Si–O bond cleavage in Si(OH)$_3$-OSiH$_3$ (SiO$_2$ cluster model) by two HF molecules in aqueous solution, 3 additional explicit water molecules, 1 M preassociated etchant, associative pathway
functional: LC-ωPBE-D3(BJ)/SMD//B3LYP-D4
remark: this method missed its lab check
Gibbs energy of the reactant complex relative to the separated reactants (25 °C): 23.2 kJ/mol
Gibbs energy of the first transition state relative to the separated reactants (Si-F forms and H transfer, 25 °C): 62.2 kJ/mol
Gibbs energy of the first intermediate relative to the separated reactants (adduct, 25 °C): 43.5 kJ/mol
Gibbs energy of the second transition state relative to the separated reactants (3 H transfers, 25 °C): 47.4 kJ/mol
Gibbs energy of the second intermediate relative to the separated reactants (adduct, 25 °C): 44.6 kJ/mol
Gibbs energy of the product complex relative to the separated reactants (25 °C): 15.5 kJ/mol

monoclinic IGZO (InGaZnO$_4$) in P2/m, antimony substitutional on gallium (SbGa), no cation disorder, net spin moment per supercell 1 μB in charge state +1 and 0 μB in charge state 0
functional: DD-r2SCAN
remark: one charge is never the lowest (negative U)
mass-weighted displacement ΔQ between the charge states (+1/0): 3.30 amu^½ Å
largest displacement of an atom between the charge states (+1/0): 0.22 Å

amorphous GaZnO_x (Ga/Zn = 1/1), Zn atom (neighbours O at 1.88, 1.97 and 2.01 Å; nearest metal Zn at 2.81 Å; 1.7 Å from the defect) at an O vacancy (charge +1; the missing O was bonded to 1 Ga and 3 Zn; nearest metals Zn at 1.6 Å, Zn at 1.7 Å, Zn at 2.4 Å, Ga at 3.1 Å and Ga at 3.3 Å)
functional: LAK on r2SCAN geometries
remark: not checked against measurements; a learned potential made the glass; the isotropic part lacks core polarization; this form is never the stable one in HSE06
isotropic ⁶⁷Zn hyperfine coupling: 274 MHz
principal ⁶⁷Zn hyperfine value (smallest in size): 261 MHz
principal ⁶⁷Zn hyperfine value (middle in size): 264 MHz
principal ⁶⁷Zn hyperfine value (largest in size): 298 MHz

monoclinic HZO (HfZrO$_4$) in Pc, gallium hopping between interstitial positions, an ordered alloy, path: the lowest for long-range travel along one line, charge +3
functional: HSE06
remark: a rival form or path lies close; not checked against measurements
migration volume (positive if pressure raises the barrier): -2.2 Å³
slope of the migration barrier with tensile biaxial strain in the (001) plane: 76 meV/%
slope of the migration barrier with tensile strain under uniaxial stress along [100]: 31 meV/%

bulk InAs (F-43m) in which Cd substitutes for 6.25% of the In (N_Cd = 1.1×10²¹ cm⁻³), periodically repeated neutral impurity, at the pure host's r2SCAN+rVV10 lattice constants, SOC not included
functional: r2SCAN
remark: not checked against measurements
Fermi level below the valence band edge (undoped host with as many holes in rigid bands): 0.282 eV
density of states at the Fermi level (undoped host with as many holes in rigid bands): 6.3e+21 per eV per cm³

capture of a free electron by vapor-phase Si(CF$_3$)F$_2$ with dissociation to SiF$_2$⁻ + CF$_3$
functional: B2GP-PLYP-D3(BJ)//ωB97X-D3(BJ)
remark: not checked against measurements
thermochemical threshold energy at 0 K: 1.13 eV

SiO$_2$(101) surface in the α-cristobalite phase with a silanol number of 4.9 OH/nm² (single silanols), etch step (*O)Si(OH)3 + HCOOH(g) → *OH + Si(OCHO)(OH)3(g) (HCOOH breaking the last Si-O back bond; once the site has reacted with 2 H2O), lateral cell size: 1.63 nm²
functional: HSE06-D3(BJ)//r2SCAN+rVV10
lowest unoccupied level of the slab (after the step, with any gaseous product gone, relative to vacuum): -1.34 eV

bare Rh(111), C atom (bonded to 3 H and C; 6.5 Å above the adsorbate-free surface's top heavy atom) of intact adsorbed Si(OEt)4, coverage 1.01 per nm²
functional: RPBE ΔSCF on r2SCAN+rVV10 geometries
remark: its lab check passed, but had no case like this; the hole is probably overscreened in this small cell; a charge-transfer final state, so the main line may lie higher
core-level C 1s binding energy (from the Fermi level, calibrated to one measured line): 286.45 eV

ZrO$_2$:Si (Pca2₁, Si on 6.25% of cation sites), one Zr$_{30}$Si$_2$O$_{64}$ quasi-random supercell as a single-domain (111) film, equibiaxial strain of -1%, Voigt axes set with 1 on the long axis and 3 on the polarization vector counted from the fluorite structure
functional: LDA
remark: not checked against measurements
elastic constant C11: 358 GPa
elastic constant C22: 383 GPa
elastic constant C33: 375 GPa
elastic constant C23: 141 GPa
elastic constant C13: 130 GPa
elastic constant C12: 157 GPa

the reaction Al(N(CH3)2)2(CH3)* → Al(N(CH3)2)2* + CH3* on Al-terminated Al3Ta(110)
functional: rev-vdW-DF2
remark: this method missed its lab check
activation barrier from the adsorbed reactant: 1.11 eV
energy of the transition state relative to the gas-phase reactant: -1.76 eV

missing oxygen atom in amorphous In-Ga-Zn oxide with In, Ga and Zn in the atomic ratio 1:1:2, simulation cell of 162 atoms, sample ID 5
functional: HSE06 (relaxed in HSE06) + transition-state theory with r2SCAN prefactors
remark: a learned potential made the glass; not checked against measurements
log10 of the defect's diffusivity in cm²/s (at 100 °C, Fermi level at the conduction band minimum, with trapping at charge 0): -22.6
log10 of the defect's diffusivity in cm²/s (at 200 °C, Fermi level at the conduction band minimum, with trapping at charge 0): -17.8
log10 of the defect's diffusivity in cm²/s (at 300 °C, Fermi level at the conduction band minimum, with trapping at charge 0): -14.6
log10 of the defect's diffusivity in cm²/s (at 400 °C, Fermi level at the conduction band minimum, with trapping at charge 0): -12.4

SiH$_3$I* → SiH$_2$I* + H* on Ru/Si-terminated RuSi(110) with the CsCl structure
functional: rev-vdW-DF2
remark: this method missed its lab check; it probably has a faster way to split
energy of the transition state relative to the gas-phase reactant: -1.47 eV